First-principles data

Crystal & Symmetry & Case & Functional & Result \\
\hline
La$_3$SnTe$_2$ & No. 71 & - & PBEsol + SOC & electron-phonon coupling strength 0.20; share of the total EPC constant due to the three lowest-frequency phonon branches 16 %; critical temperature for superconductivity 0.00 K; T$_c$^aniso 0.00 K; electronic specific heat coefficient γ including electron-phonon enhancement 6.8 mJ/(K² mol of formula units); electronic density of states N(E$_F$) for both spin directions 0.40 per eV per atom \\
Sr$_2$CaS$_3$ & No. 71 & temp. 600 K & r²SCAN+rVV10 & phonon frequency at 50% of cumulative κ$_{lat}$ (grain size 100 nm) 83 cm⁻¹; phonon frequency at 90% of cumulative κ$_{lat}$ (grain size 100 nm) 158 cm⁻¹ \\